{"compound": "Zn4S2SeTe", "space_group": "P3m1, no. 156", "system": "neutral Zn monovacancy (site 1 of 8), 48-atom cell", "method": "HSE", "computed widest DOS gap near the Fermi level EF [eV]": 1.067, "computed E_gap (HOMO-LUMO) [eV]": 0.000}